Calculated properties

## W3MoO12 in Pmm2, +2.4% uniaxial strain along [010], other dimensions held
PBE results
average nearest-neighbor distance ⟨d_NN⟩: 1.843 angstrom
smallest first-neighbour distance of oxygen: 1.719 angstrom
first-shell O bond distance (max.): 1.932 angstrom

## WMoO6 in P21/m, +3% biaxial strain in the (001) plane, other dimensions held
rev-vdW-DF2 results
average nearest-neighbor distance ⟨d_NN⟩: 1.795 angstrom
smallest first-neighbour distance of oxygen: 1.685 angstrom
first-shell O bond distance (max.): 2.163 angstrom

## Li₂TaNbO₆ in R3̄, #148, -3.6% uniaxial strain along [0001], other dimensions held
PBEsol results
average nearest-neighbor distance ⟨d_NN⟩: 1.953 angstrom
smallest first-neighbour distance of tantalum: 1.968 angstrom
first-shell Ta bond distance (max.): 1.968 angstrom

## ScAlN2 in P-4m2, on the lattice of GaAlN2
PBE results
average nearest-neighbor distance ⟨d_NN⟩: 1.905 angstrom
average nearest-neighbor distance at the 4-coordinate Sc site: 2.013 angstrom

## MoSSe in P6̄m2, #187, +5.4% shear strain between [1-100] and [11-20]
PBE+D3(BJ) results
average nearest-neighbor distance ⟨d_NN⟩: 2.445 angstrom
smallest first-neighbour distance of molybdenum: 2.392 angstrom
first-shell Mo bond distance (max.): 2.534 angstrom

## AuCu₃Sn₄ in P3̄m1, #164, +1.2% shear strain between [11-20] and [1-100]
PBE results
average nearest-neighbor distance ⟨d_NN⟩: 2.653 angstrom
smallest first-neighbour distance of gold: 2.708 angstrom
first-shell Au bond distance (max.): 2.865 angstrom

## Mn₆CuAl in P4/mmm, #123, on the lattice of Ni6CuAl
PBEsol results
remark: doubtful
average nearest-neighbor distance ⟨d_NN⟩: 2.445 angstrom
average nearest-neighbor distance at the 12-coordinate Mn site: 2.477 angstrom

## ZrSSe in P2/m, #10, on the lattice of SnSSe
r²SCAN+D3(BJ) results
average nearest-neighbor distance ⟨d_NN⟩: 2.609 angstrom
average nearest-neighbor distance at the 6-coordinate Zr site: 2.631 angstrom

## SnPbSTe in Pmn2₁, #31, on the lattice of SnCdSTe
rev-vdW-DF2 results
average nearest-neighbor distance ⟨d_NN⟩: 2.828 angstrom
average nearest-neighbor distance at the 3-coordinate Pb site: 2.808 angstrom

## TaHfCN in R3m, #160, on the lattice of TaNbCN
LDA results
average nearest-neighbor distance ⟨d_NN⟩: 2.185 angstrom
average nearest-neighbor distance at the 6-coordinate Hf site: 2.219 angstrom

## HfTa2Nb2N5 in I4mm, +1.6% biaxial strain in the (001) plane, other dimensions held
PBEsol results
average nearest-neighbor distance ⟨d_NN⟩: 2.196 angstrom
smallest first-neighbour distance of niobium: 2.203 angstrom
first-shell Nb bond distance (max.): 2.366 angstrom

## Te₂MoO₉ in P4/mmm, #123, on the lattice of W2MoO9
PBE results
average nearest-neighbor distance ⟨d_NN⟩: 1.908 angstrom
average nearest-neighbor distance at the 6-coordinate Te site: 1.914 angstrom

## NbRu₂Al in P4/mmm, #123, +6.75% shear strain between [110] and [001]
LDA results
average nearest-neighbor distance ⟨d_NN⟩: 2.543 angstrom
smallest first-neighbour distance of aluminum: 2.532 angstrom
first-shell Al bond distance (max.): 2.696 angstrom

## ordered Sn₀.₅Ge₀.₅S, two-dimensional crystal
PBE results
average nearest-neighbor distance ⟨d_NN⟩: 2.487 angstrom
thickness between the outermost atoms: 2.718 angstrom
a: 3.858 angstrom
b: 4.417 angstrom
mean distance between the S site and its first-shell neighbors: 2.739 angstrom

## rhodium germanide in Pm3̄m, #221, +4.5% shear strain between [110] and [001]
PBE results
average nearest-neighbor distance ⟨d_NN⟩: 2.613 angstrom
smallest first-neighbour distance of rhodium: 2.613 angstrom
first-shell Rh bond distance (max.): 2.726 angstrom

## Ba₃Au₂ in R3̄, #148, +2% biaxial strain in the (0001) plane, other dimensions held
PBEsol results
average nearest-neighbor distance ⟨d_NN⟩: 3.282 angstrom
smallest first-neighbour distance of gold: 3.166 angstrom
first-shell Au bond distance (max.): 3.978 angstrom

## FeCoPd in Pmm2, on the lattice of FeCoNi
PBEsol results
average nearest-neighbor distance ⟨d_NN⟩: 2.368 angstrom
average nearest-neighbor distance at the 12-coordinate Pd site: 2.496 angstrom

## Hf₂ZrTi₂S₁₀, two-dimensional crystal, +1% uniaxial strain in its plane, at right angles to a shortest lattice vector, other dimensions held
PBEsol results
average nearest-neighbor distance ⟨d_NN⟩: 2.453 angstrom
thickness between the outermost atoms: 2.875 angstrom
smallest first-neighbour distance of sulfur: 2.432 angstrom
first-shell S bond distance (max.): 2.546 angstrom

## Mo₄S₆SeTe in Pm, #6, +1.5% shear strain between [010] and [001]
PBE+D3(BJ) results
average nearest-neighbor distance ⟨d_NN⟩: 2.437 angstrom
smallest first-neighbour distance of selenium: 2.521 angstrom
first-shell Se bond distance (max.): 2.524 angstrom

## MnNbGa₂ in P2₁, #4, on the lattice of MnNbSi2
PBEsol results
average nearest-neighbor distance ⟨d_NN⟩: 2.462 angstrom
mean distance between the Ga site and its first-shell neighbors: 2.748 angstrom

## LaCr₂BO₆ in R32, #155, +2.25% shear strain between [1-100] and [0001]
PBE results
average nearest-neighbor distance ⟨d_NN⟩: 1.744 angstrom
smallest first-neighbour distance of boron: 1.443 angstrom
first-shell B bond distance (max.): 1.448 angstrom

## orthorhombic PtSi in Pnma, +3.6% shear strain between [100] and [001]
PBEsol results
average nearest-neighbor distance ⟨d_NN⟩: 2.416 angstrom
smallest first-neighbour distance of platinum: 2.389 angstrom
first-shell Pt bond distance (max.): 2.914 angstrom

## In₄NAs₃ in Amm2, #38, on the lattice of In4NP3
LDA results
average nearest-neighbor distance ⟨d_NN⟩: 2.332 angstrom
average nearest-neighbor distance at the 4-coordinate As site: 2.528 angstrom

## CoMnV2O7 in C2, +3% uniaxial strain along [010], other dimensions held
PBEsol results
average nearest-neighbor distance ⟨d_NN⟩: 1.788 angstrom
smallest first-neighbour distance of oxygen: 1.695 angstrom
first-shell O bond distance (max.): 2.231 angstrom

## B₄N₃P in Cm, #8, +1.2% shear strain between [010] and [100]
r2SCAN results
average nearest-neighbor distance ⟨d_NN⟩: 1.628 angstrom
smallest first-neighbour distance of boron: 1.580 angstrom
first-shell B bond distance (max.): 1.796 angstrom

## B1 lithium hydride, +2% biaxial strain in the (001) plane, other dimensions held
PBEsol results
average nearest-neighbor distance ⟨d_NN⟩: 1.987 angstrom
smallest first-neighbour distance of lithium: 1.987 angstrom
first-shell Li bond distance (max.): 2.026 angstrom

## Pb₂HfTiO₆ in Pmm2, #25, +2% uniaxial strain along [010], other dimensions held
PBEsol results
average nearest-neighbor distance ⟨d_NN⟩: 2.049 angstrom
smallest first-neighbour distance of titanium: 1.768 angstrom
first-shell Ti bond distance (max.): 2.035 angstrom

## ordered Hf₀.₅Zr₀.₅O₂ in P2₁/m, #11, +4.5% shear strain between [100] and [010]
PBE results
average nearest-neighbor distance ⟨d_NN⟩: 2.061 angstrom
smallest first-neighbour distance of oxygen: 2.047 angstrom
first-shell O bond distance (max.): 2.086 angstrom

## Li₃Cu₃PAs in P3m1, #156, +2% uniaxial strain along [1-100], other dimensions held
PBEsol results
average nearest-neighbor distance ⟨d_NN⟩: 2.395 angstrom
smallest first-neighbour distance of arsenic: 2.383 angstrom
first-shell As bond distance (max.): 2.789 angstrom

## ordered Si₀.₅Sn₀.₅ in Fm3̄m, #225, +1.5% biaxial strain in the (001) plane, other dimensions held
PBE results
average nearest-neighbor distance ⟨d_NN⟩: 2.827 angstrom
smallest first-neighbour distance of silicon: 2.827 angstrom
first-shell Si bond distance (max.): 2.869 angstrom

## YGaAl₂N₄ in P4̄2m, #111, on the lattice of ScGaAl2N4
PBEsol results
average nearest-neighbor distance ⟨d_NN⟩: 1.928 angstrom
average nearest-neighbor distance at the 4-coordinate Y site: 2.134 angstrom

## Ga₅AlN₄P₂ in Cm, #8, +2% biaxial strain in the (001) plane, other dimensions held
PBE results
average nearest-neighbor distance ⟨d_NN⟩: 2.052 angstrom
smallest first-neighbour distance of gallium: 1.968 angstrom
first-shell Ga bond distance (max.): 2.339 angstrom